DFT results

When the reaction [C5H7O2]* + Hf(MeCp)2Me2 → Me* + [C5H7O2]Hf(MeCp)2Me* (Hf(MeCp)2Me2 = dimethylbis(methylcyclopentadienyl)hafnium) at a full inhibitor layer of acetylacetone (enol) (bound by Hacac → C5H7O2* + ½ H2; 2.7 per nm²) on bare W(110) slab (cell footprint 1.48 nm², gas pressure set to 10 Pa) is calculated with transition-state theory on rev-vdW-DF2//r2SCAN+rVV10 (remark: not checked against measurements; a higher saddle may lie on the way; an unconfirmed saddle; the product can fall back, so it assumes a further step that takes 1 s; with estimated vibrations), the log10 of the net rate per site in s⁻¹, ignoring competing reactions (150 °C) is -23.7, the log10 of the net rate per site in s⁻¹, ignoring competing reactions (250 °C) is -19.9 and the log10 of the net rate per site in s⁻¹, ignoring competing reactions (350 °C) is -18.4.

When the reaction O-H* + InMe3 → O-InMe2* + CH4 (InMe3 = trimethylindium) at a full inhibitor layer of (dimethylamino)trimethylsilane (bound by SiMe3(NMe2) + H* → SiC3H9* + C2H7N; 2.7 per nm²) on a-Al2O3 slab with 7.2 surface OH per nm² (cell footprint 1.11 nm², gas pressure set to 10 Pa) is calculated with transition-state theory on optB88-vdW//r2SCAN+rVV10 (remark: not checked against measurements; from a constrained structure, not a true saddle; one patch of a glass that a learned potential made; the separated products may be too high; the slab has a lower form; with estimated vibrations), the log10 of the net rate per site in s⁻¹, ignoring competing reactions (150 °C) is -4.6, the log10 of the net rate per site in s⁻¹, ignoring competing reactions (250 °C) is -3.9 and the log10 of the net rate per site in s⁻¹, ignoring competing reactions (350 °C) is -3.4.

We ran transition-state theory on HSE06-D3(BJ)//r2SCAN+rVV10 on the reaction [C4H9S]* + LaCp3 → C5H5* + [C4H9S]La(C5H5)2* (LaCp3 = tris(cyclopentadienyl)lanthanum) at a full inhibitor layer of butanethiol (bound by BuSH + OH* → C4H9S* + H2O; 3.3 per nm²) on a-HfO2 slab with 6.7 surface OH per nm² (cell footprint 1.19 nm², gas pressure set to 10 Pa) (remark: not checked against measurements; an unconfirmed saddle; in the adsorbed product the ligand only bridges to the surface; one patch of a glass that a learned potential made; the product can fall back, so it assumes a further step that takes 1 s; with estimated vibrations) and found that its log10 of the net rate per site in s⁻¹, ignoring competing reactions (150 °C) is -8.8, its log10 of the net rate per site in s⁻¹, ignoring competing reactions (250 °C) is -9.9 and its log10 of the net rate per site in s⁻¹, ignoring competing reactions (350 °C) is -10.8.

When the reaction [C4H9S]* + TiI4 → I* + [C4H9S]TiI3* at a full inhibitor layer of butanethiol (bound by BuSH → C4H9S* + ½ H2; 5.6 per nm²), less one molecule per cell, on TiN (100), bare (cell footprint 1.78 nm², gas pressure set to 10 Pa) is calculated with transition-state theory on r2SCAN+rVV10 (remark: not checked against measurements; from a constrained structure, not a true saddle; in the adsorbed product the ligand only bridges to the surface; other bonds change too; the product can fall back, so it assumes a further step that takes 1 s; the reference layer relaxed to a lower form; the top is only an upper limit; the top may be a constrained point on the way into the layer; the top of the way in, as none of the reaction's own was located; with estimated vibrations), the log10 of the net rate per site in s⁻¹, ignoring competing reactions (250 °C) is -19.9, the log10 of the net rate per site in s⁻¹, ignoring competing reactions (400 °C) is -18.5 and the log10 of the net rate per site in s⁻¹, ignoring competing reactions (550 °C) is -17.6.

When the reaction C2F3O2* + H2 → CF3COOH + H* at a full inhibitor layer of CF3COOH (bound by CF3COOH → C2O2F3* + ½ H2; 6.1 per nm²) on bare Cu(111) slab (cell footprint 1.48 nm², gas pressure set to 10 Pa) is calculated with transition-state theory on rev-vdW-DF2//r2SCAN+rVV10 (remark: r2SCAN+rVV10 missed its lab check on layers' densities and losses), the log10 of the net rate per site in s⁻¹, ignoring competing reactions (150 °C) is -6.1, the log10 of the net rate per site in s⁻¹, ignoring competing reactions (250 °C) is -4.4, the log10 of the net rate per site in s⁻¹, ignoring competing reactions (350 °C) is -3.3 and the log10 of the net rate per site in s⁻¹, ignoring competing reactions (450 °C) is -2.5.

When the reaction Ru(tmm)(CO)3 → RuC6H6O2* + CO* (Ru(tmm)(CO)3 = tricarbonyl(trimethylenemethane)ruthenium) at a full inhibitor layer of butanethiol (bound by BuSH → C4H9S* + ½ H2; 5.0 per nm²), less one molecule per cell, on Mo(110), with half a layer of O in threefold hollows (2×1) (1.82 nm² cell, gas at 10 Pa) is calculated with transition-state theory on rev-vdW-DF2//r2SCAN+rVV10 (remark: not checked against measurements; a higher saddle may lie on the way; an unconfirmed saddle; the product can fall back, so it assumes a further step that takes 1 s; the reference layer relaxed to a lower form; with estimated vibrations), the log10 of the net rate per site in s⁻¹, ignoring competing reactions (150 °C) is -25.3, the log10 of the net rate per site in s⁻¹, ignoring competing reactions (250 °C) is -23.3 and the log10 of the net rate per site in s⁻¹, ignoring competing reactions (350 °C) is -22.0.

When the reaction Mo(CO)6 → Mo(CO)5* + CO at a full inhibitor layer of (dimethylamino)dimethyl(octyl)silane (bound by SiMe2(nOct)(NMe2) + H* → SiC10H23* + C2H7N; 2.8 per nm²) on a-SiO2 slab with 4.1 surface OH per nm² (cell footprint 1.45 nm², gas pressure set to 10 Pa) is calculated with transition-state theory on ωB97M-V//r2SCAN+rVV10 (remark: not checked against measurements; a higher saddle may lie on the way; an unconfirmed saddle; one patch of a glass that a learned potential made; the separated products may be too high; the slab has a lower form; with estimated vibrations), the log10 of the net rate per site in s⁻¹, ignoring competing reactions (150 °C) is -22.3, the log10 of the net rate per site in s⁻¹, ignoring competing reactions (250 °C) is -18.2 and the log10 of the net rate per site in s⁻¹, ignoring competing reactions (350 °C) is -15.3.

When the reaction [C4H9S]* + Al(iBu)3 → iBu* + [C4H9S]Al(iBu)2 (Al(iBu)3 = triisobutylaluminium) at a full inhibitor layer of butanethiol (bound by BuSH → C4H9S* + ½ H2; 5.7 per nm²), less one molecule per cell, on bare Ru(0001) slab (cell footprint 1.57 nm², gas pressure set to 10 Pa) is calculated with transition-state theory on rev-vdW-DF2//r2SCAN+rVV10 (remark: not checked against measurements; a higher saddle may lie on the way; an inhibitor lifts off the surface, over an unknown barrier; an unconfirmed saddle; the separated products may be too high; with estimated vibrations), the log10 of the net rate per site in s⁻¹, ignoring competing reactions (150 °C) is -20.3, the log10 of the net rate per site in s⁻¹, ignoring competing reactions (250 °C) is -17.0 and the log10 of the net rate per site in s⁻¹, ignoring competing reactions (350 °C) is -14.6.

When the reaction N-H* + RuCp2 → N-Ru(C5H5)* + CpH (RuCp2 = bis(cyclopentadienyl)ruthenium) on Cl/NH-terminated β-Si3N4(0001) (6.0 Cl nm⁻², 6.0 NH nm⁻²) (cell footprint 1.50 nm², gas pressure set to 10 Pa) is calculated with transition-state theory on optB88-vdW//r2SCAN+rVV10 (remark: r2SCAN+rVV10 missed its lab check on sticking probabilities; a higher saddle may lie on the way), the log10 of the net rate per site in s⁻¹, ignoring competing reactions (150 °C) is -47.6, the log10 of the net rate per site in s⁻¹, ignoring competing reactions (250 °C) is -38.4, the log10 of the net rate per site in s⁻¹, ignoring competing reactions (350 °C) is -32.2 and the log10 of the net rate per site in s⁻¹, ignoring competing reactions (450 °C) is -27.6.

We ran transition-state theory on HSE06-D3(BJ)//r2SCAN+rVV10 on the reaction MoOCl4 → MoCl4* + O* on Si(100)-2×1 fully covered by H–Si–Si–NH2 dimers with the same orientation along the row (cell footprint 1.18 nm², gas pressure set to 10 Pa) (remark: r2SCAN+rVV10 missed its lab check on sticking probabilities; an electron probably moves on adsorption; with estimated vibrations) and found that its log10 of the net rate per site in s⁻¹, ignoring competing reactions (150 °C) is 3.6, its log10 of the net rate per site in s⁻¹, ignoring competing reactions (250 °C) is 4.1, its log10 of the net rate per site in s⁻¹, ignoring competing reactions (350 °C) is 4.1 and its log10 of the net rate per site in s⁻¹, ignoring competing reactions (450 °C) is 4.1.

When the reaction O-H* + MoF6 → O-MoF5* + HF on hydroxylated rutile SnO2(110) carrying 4.7 terminal OH per nm² and 4.7 bridging OH per nm² (cell footprint 1.29 nm², gas pressure set to 10 Pa) is calculated with transition-state theory on r2SCAN+rVV10 (remark: this method missed its lab check on sticking probabilities; a lower path may exist; a proton moves first, over the path's highest saddle; includes a surface proton's move; other bonds change too; sensitive to the slab's thickness), the log10 of the net rate per site in s⁻¹, ignoring competing reactions (150 °C) is 4.2, the log10 of the net rate per site in s⁻¹, ignoring competing reactions (250 °C) is 4.0, the log10 of the net rate per site in s⁻¹, ignoring competing reactions (350 °C) is 3.5 and the log10 of the net rate per site in s⁻¹, ignoring competing reactions (450 °C) is 3.0.

We ran transition-state theory on optB88-vdW//r2SCAN+rVV10 on the reaction MoO2Cl2 → MoO2Cl* + Cl* at a full inhibitor layer of 3-hexyne (bound by hexyne + H* → C6H11*; 2.8 per nm²), less one molecule per cell, on wurtzite CoO(0001) with 5.7 bridging OH per nm² (a model of native cobalt oxide) (cell footprint 1.40 nm², gas pressure set to 10 Pa) (remark: not checked against measurements; a lower path may exist; a surface atom is drawn up, over an unknown barrier; from a constrained structure, not a true saddle; the rate leaves out the wait in a deeper state, so may be far too fast; the reference layer relaxed to a lower form; the top may be a constrained point on the way into the layer; this method nearly closes the oxide's gap; with estimated vibrations) and found that its log10 of the net rate per site in s⁻¹, ignoring competing reactions (250 °C) is -5.6, its log10 of the net rate per site in s⁻¹, ignoring competing reactions (400 °C) is -1.4 and its log10 of the net rate per site in s⁻¹, ignoring competing reactions (550 °C) is -1.1.

We ran transition-state theory on optB88-vdW//r2SCAN+rVV10 on the reaction MoCl5 → MoCl3* + Cl* + Cl* (in which further bonds part too) on hydroxylated wurtzite ZnO(0001), with 5.6 bridging OH per nm² (1.08 nm² cell, gas at 10 Pa) (remark: r2SCAN+rVV10 missed its lab check on sticking probabilities; a lower path may exist; includes a rearrangement of the surface; other bonds change too; the polar slab has an unscreened field) and found that its log10 of the net rate per site in s⁻¹, ignoring competing reactions (150 °C) is 4.2, its log10 of the net rate per site in s⁻¹, ignoring competing reactions (250 °C) is 4.1, its log10 of the net rate per site in s⁻¹, ignoring competing reactions (350 °C) is 4.1 and its log10 of the net rate per site in s⁻¹, ignoring competing reactions (450 °C) is 4.1.

We ran transition-state theory on rev-vdW-DF2//r2SCAN+rVV10 on the reaction O-H* + Mo(PhEt)2 → O-Mo(PhEt)(PhEt·H)* (Mo(PhEt)2 = bis(ethylbenzene)molybdenum) on amorphous MoO3 surface bearing 4.1 OH groups per square nanometer, a model of the native oxide on Mo metal (cell footprint 1.46 nm², gas pressure set to 10 Pa) (remark: this method missed its lab check on sticking probabilities; a higher saddle may lie on the way; a lower path may exist; one patch of a glass that a learned potential made; other bonds change too; the product can fall back, so it assumes a further step that takes 1 s; with estimated vibrations) and found that its log10 of the net rate per site in s⁻¹, ignoring competing reactions (150 °C) is -13.6, its log10 of the net rate per site in s⁻¹, ignoring competing reactions (250 °C) is -11.1, its log10 of the net rate per site in s⁻¹, ignoring competing reactions (350 °C) is -9.4 and its log10 of the net rate per site in s⁻¹, ignoring competing reactions (450 °C) is -8.7.